crystal	space group	theory	formation energy from the elements [eV/atom]
tetragonal Mg-Au-In-Ga compound Mg3Au2In3Ga	No. 107	GGA-PBE	-0.3
tetragonal strontium tantalum oxide (Sr2TaO4)	No. 139	r²SCAN	-3.1